LDA predicts that a sheet of NbS2 (two layers, turned 180°, S over Nb) has an E_vac − EF of 6.32 eV.